DFT results

| Compound | Case | Theory | Remark | Result |
|---|---|---|---|---|
| amorphous GaZnO_x (Ga/Zn = 5/1) | O atom (bonded to 2 Ga and 1 Zn; to 3 Ga without the defect; 3.12 Å from the defect) at an O vacancy (charge +2; the missing O was bonded to 2 Ga and 1 Zn; nearest metals Zn at 2.2 Å, Ga at 2.4 Å, Ga at 2.9 Å, Zn at 3.3 Å and Ga at 3.3 Å) | r2SCAN | such values missed their lab check; a learned potential made the glass; includes a lasting rearrangement of the glass | oxygen-17 quadrupolar coupling C_Q 5.96 MHz; asymmetry parameter η of the electric field gradient tensor 0.24 |
| amorphous mixed oxide of indium, gallium and zinc in the atomic proportions 1:2:1 | O atom (bonded to 1 In and 2 Ga; 3.89 Å from the defect) at an O vacancy with one H 3.9 Å away (charge -1; as H on metal; the missing O was bonded to 2 Ga and 1 Zn; the metals nearest to the vacant site are Ga at 1.3 Å, Ga at 2.1 Å, In at 2.1 Å, Ga at 3.3 Å and Ga at 3.4 Å) | LAK on r2SCAN geometries | such values missed their lab check; a learned potential made the glass; metals trap two of the electrons, and in HSE06 such forms are almost never as stable as charge +1; the sign means little, as η is near 1 | oxygen-17 quadrupolar coupling C_Q -4.95 MHz |
| amorphous mixed oxide of indium, gallium and zinc in the atomic proportions 2:1:1 | O atom (bonded to 1 In and 2 Ga; 2.70 Å from the defect) at an O vacancy holding one H (charge +1; as H on metal; the missing O was bonded to 3 In; nearest metals In at 1.9 Å, In at 2.1 Å, In at 2.3 Å, In at 3.1 Å and Ga at 3.3 Å) | LAK on r2SCAN geometries | such values missed their lab check; a learned potential made the glass | oxygen-17 quadrupolar coupling C_Q 2.94 MHz |
| amorphous InGaO_x (In/Ga = 1/2) | O atom (bonded to 2 In and 1 Ga; 2.94 Å from the defect) at interstitial H (charge -1; as a hydroxyl; nearest metals Ga at 2.4 Å, Ga at 2.5 Å, Ga at 2.6 Å, Ga at 2.6 Å and In at 2.8 Å) | LAK on r2SCAN geometries | such values missed their lab check; a learned potential made the glass; metals trap two of the electrons, and in HSE06 such forms are almost never as stable as charge +1; includes a lasting rearrangement of the glass | oxygen-17 quadrupolar coupling C_Q 5.98 MHz |
| amorphous In-Ga-Zn oxide (In:Ga:Zn = 3:2:1) | O atom (bonded to 2 In and 2 Ga; 3.05 Å from the defect) at an O vacancy (charge 0; the missing O was bonded to 1 In, 2 Ga and 1 Zn; nearest metals In at 1.6 Å, Ga at 1.6 Å, Ga at 2.7 Å, Zn at 3.1 Å and Ga at 3.2 Å) | HSE06 on r2SCAN geometries | such values missed their lab check; a learned potential made the glass; the structure isn't a minimum in HSE06 | oxygen-17 quadrupolar coupling C_Q 3.04 MHz |
| amorphous In-Ga oxide (In:Ga = 1:5) | O atom (bonded to 1 In and 2 Ga at 1.88 to 2.01 Å), defect-free, quenched sample 7 | r2SCAN | such values missed their lab check; a learned potential made the glass | oxygen-17 quadrupolar coupling C_Q 5.08 MHz; asymmetry parameter η of the electric field gradient tensor 0.71 |
| amorphous In-Ga oxide (In:Ga = 1:1) | O atom (bonded to 3 In; 3.95 Å from the defect) at an O vacancy holding one H (charge -1; as H on metal; the missing O was bonded to 4 In; nearest metals In at 2.0 Å, In at 2.1 Å, In at 2.3 Å, In at 2.4 Å and In at 3.8 Å) | HSE06 on r2SCAN geometries | such values missed their lab check; a learned potential made the glass; it may ionize in a larger cell; metals trap two of the electrons, and in HSE06 such forms are almost never as stable as charge +1 | oxygen-17 quadrupolar coupling C_Q 5.33 MHz |
| amorphous InGaO_x (In/Ga = 3/1) | O atom (neighbours Ga at 1.88 Å (which has 3 O), In at 2.20 Å (6 O), In at 2.20 Å (5 O), In at 2.26 Å (6 O); 3.41 Å from the defect) at an O vacancy holding one H (charge -1; as H on metal; the missing O was bonded to 3 In and 1 Ga; nearest metals Ga at 1.7 Å, In at 1.9 Å, In at 2.4 Å, In at 2.5 Å and In at 3.6 Å) | HSE06 on r2SCAN geometries | such values missed their lab check; a learned potential made the glass; it may ionize in a larger cell; metals trap two of the electrons, and in HSE06 such forms are almost never as stable as charge +1 | oxygen-17 quadrupolar coupling C_Q -1.77 MHz; asymmetry parameter η of the electric field gradient tensor 0.66 |
| amorphous GaZnO_x (Ga/Zn = 2/1) | O atom (bonded to 3 Ga; 3.39 Å from the defect) at interstitial H (charge -1; as a hydroxyl; nearest metals Ga at 2.4 Å, Ga at 2.4 Å, Ga at 2.6 Å, Ga at 2.9 Å and Ga at 3.0 Å) | r2SCAN | such values missed their lab check; a learned potential made the glass; metals trap two of the electrons; includes a lasting rearrangement of the glass | oxygen-17 quadrupolar coupling C_Q 4.82 MHz; asymmetry parameter η of the electric field gradient tensor 0.58 |
| amorphous In-Zn oxide (In:Zn = 5:1) | O atom (bonded to 4 In; 3.92 Å from the defect) at interstitial H (charge -1; as a hydroxyl; nearest metals Zn at 2.5 Å, In at 2.6 Å, In at 2.6 Å, In at 2.7 Å and In at 3.1 Å) | HSE06 on r2SCAN geometries | such values missed their lab check; a learned potential made the glass; it may ionize in a larger cell; metals trap two of the electrons, and in HSE06 such forms are almost never as stable as charge +1; includes a lasting rearrangement of the glass | oxygen-17 quadrupolar coupling C_Q 2.78 MHz |
| amorphous mixed oxide of indium, gallium and zinc in the atomic proportions 1:1:2 | O atom (bonded to 2 Ga and 1 Zn; 3.56 Å from the defect) at an O vacancy with one H 4.8 Å away (charge -1; as H on metal; the missing O was bonded to 1 In and 2 Zn; the metals nearest to the vacant site are In at 1.4 Å, Zn at 2.0 Å, Zn at 2.5 Å, Zn at 3.1 Å and Zn at 3.3 Å) | HSE06 on r2SCAN geometries | such values missed their lab check; a learned potential made the glass; metals trap two of the electrons, and in HSE06 such forms are almost never as stable as charge +1 | oxygen-17 quadrupolar coupling C_Q 5.16 MHz |
| amorphous mixed oxide of indium, gallium and zinc in the atomic proportions 1:4:1 | O atom (neighbours Ga at 1.88 Å (which has 4 O), Ga at 1.92 Å (4 O), Ga at 1.95 Å (5 O); 2.45 Å from the defect) at an O vacancy holding one H (charge -1; as H on metal; the missing O was bonded to 2 Ga and 1 Zn; nearest metals Ga at 1.3 Å, Ga at 1.7 Å, Zn at 2.1 Å, Ga at 3.0 Å and Ga at 3.5 Å) | HSE06 on r2SCAN geometries | such values missed their lab check; a learned potential made the glass; metals trap two of the electrons, and in HSE06 such forms are almost never as stable as charge +1 | oxygen-17 quadrupolar coupling C_Q 6.11 MHz; asymmetry parameter η of the electric field gradient tensor 0.36 |
| amorphous Ga-Zn oxide (Ga:Zn = 1:2) | O atom (bonded to 1 Ga and 3 Zn; 3.28 Å from the defect) at an O vacancy (charge +2; the missing O was bonded to 1 Ga and 2 Zn; nearest metals Zn at 1.8 Å, Ga at 1.9 Å, Zn at 2.2 Å, Ga at 3.1 Å and Zn at 3.4 Å) | LAK on r2SCAN geometries | such values missed their lab check; a learned potential made the glass; includes a lasting rearrangement of the glass | oxygen-17 quadrupolar coupling C_Q 1.47 MHz |
| amorphous Ga-Zn oxide (Ga:Zn = 1:1) | O atom (bonded to 2 Ga and 1 Zn at 1.83 to 1.96 Å), defect-free, quenched sample 3 | r2SCAN | such values missed their lab check; a learned potential made the glass | oxygen-17 quadrupolar coupling C_Q 5.38 MHz; asymmetry parameter η of the electric field gradient tensor 0.67 |
| amorphous InZnO_x (In/Zn = 1/5) | O atom (bonded to 4 Zn; 3.29 Å from the defect) at interstitial H (charge +1; as a hydroxyl; nearest metals Zn at 2.4 Å, Zn at 2.5 Å, Zn at 2.5 Å, Zn at 2.6 Å and Zn at 2.6 Å) | HSE06 on r2SCAN geometries | such values missed their lab check; a learned potential made the glass; includes a lasting rearrangement of the glass | oxygen-17 quadrupolar coupling C_Q -2.41 MHz |
| amorphous mixed oxide of indium, gallium and zinc in the atomic proportions 1:3:6 | O atom (bonded to 2 Ga and 1 Zn; 2.48 Å from the defect) at an O vacancy (charge 0; the missing O was bonded to 1 Ga and 3 Zn; nearest metals Ga at 1.4 Å, Zn at 1.7 Å, Zn at 1.8 Å, Zn at 2.5 Å and Zn at 3.5 Å) | LAK on r2SCAN geometries | such values missed their lab check; a learned potential made the glass | oxygen-17 quadrupolar coupling C_Q 4.67 MHz |
| amorphous In-Ga-Zn oxide (In:Ga:Zn = 3:1:1) | O atom (bonded to 2 In and 1 Ga; 3.82 Å from the defect) at interstitial H (charge -1; as H on metal; nearest metals Zn at 1.6 Å, In at 1.9 Å, In at 3.0 Å, In at 3.4 Å and In at 3.5 Å) | r2SCAN | such values missed their lab check; a learned potential made the glass; usually not the lowest form at this charge | oxygen-17 quadrupolar coupling C_Q 4.75 MHz; asymmetry parameter η of the electric field gradient tensor 0.14 |
| amorphous In-Ga oxide (In:Ga = 2:1) | O atom (bonded to 2 In and 2 Ga; 3.76 Å from the defect) at an O vacancy (charge +2; the missing O was bonded to 2 In and 1 Ga; nearest metals Ga at 2.0 Å, In at 2.2 Å, In at 2.6 Å, In at 3.0 Å and Ga at 3.4 Å) | LAK on r2SCAN geometries | such values missed their lab check; a learned potential made the glass | oxygen-17 quadrupolar coupling C_Q 3.73 MHz |
| amorphous mixed oxide of indium, gallium and zinc in the atomic proportions 2:1:3 | O atom (bonded to 1 In and 3 Zn; 3.82 Å from the defect) at interstitial H (charge +1; as a hydroxyl; nearest metals Zn at 2.2 Å, Zn at 2.4 Å, Zn at 2.4 Å, Zn at 2.5 Å and Zn at 3.2 Å) | LAK on r2SCAN geometries | such values missed their lab check; a learned potential made the glass; includes a lasting rearrangement of the glass | oxygen-17 quadrupolar coupling C_Q 1.86 MHz |
| amorphous mixed oxide of indium, gallium and zinc in the atomic proportions 1:1:4 | O atom (bonded to 4 Zn; 2.21 Å from the defect) at an O vacancy (charge +2; the missing O was bonded to 1 In and 2 Zn; nearest metals Zn at 1.9 Å, Zn at 2.2 Å, Zn at 2.6 Å, In at 3.0 Å and In at 3.4 Å) | HSE06 on r2SCAN geometries | such values missed their lab check; a learned potential made the glass | oxygen-17 quadrupolar coupling C_Q 1.50 MHz |
| amorphous mixed oxide of indium, gallium and zinc in the atomic proportions 2:3:1 | O atom (bonded to 3 In and 1 Zn at 2.04 to 2.20 Å), quenched structure 7, no defects | HSE06 on r2SCAN geometries | such values missed their lab check; a learned potential made the glass; the sign means little, as η is near 1 | oxygen-17 quadrupolar coupling C_Q -2.08 MHz |
| amorphous mixed oxide of indium, gallium and zinc in the atomic proportions 5:1:6 | O atom (bonded to 3 In and 1 Zn; 3.67 Å from the defect) at an O vacancy (charge +2; the missing O was bonded to 3 In and 1 Ga; nearest metals In at 2.4 Å, In at 2.5 Å, Ga at 2.6 Å, In at 2.8 Å and Zn at 3.4 Å) | HSE06 on r2SCAN geometries | such values missed their lab check; a learned potential made the glass | oxygen-17 quadrupolar coupling C_Q -2.28 MHz |
| In2O3 in the amorphous state | O atom (bonded to 4 In; 3.39 Å from the defect) at an O vacancy with one H 2.6 Å away (charge -1; as H on metal; the missing O was bonded to 4 In; the metals nearest to the vacant site are In at 1.8 Å, In at 2.1 Å, In at 2.3 Å, In at 3.0 Å and In at 3.9 Å) | LAK on r2SCAN geometries | such values missed their lab check; a learned potential made the glass; it may ionize in a larger cell; metals trap two of the electrons, and in HSE06 such forms are almost never as stable as charge +1 | oxygen-17 quadrupolar coupling C_Q 2.40 MHz |
| amorphous GaZnO_x (Ga/Zn = 1/5) | O atom (bonded to 3 Zn; 3.37 Å from the defect) at interstitial H (charge +1; as a hydroxyl; nearest metals Zn at 2.3 Å, Zn at 2.3 Å, Zn at 2.5 Å, Zn at 2.6 Å and Zn at 2.6 Å) | LAK on r2SCAN geometries | such values missed their lab check; a learned potential made the glass | oxygen-17 quadrupolar coupling C_Q 4.02 MHz |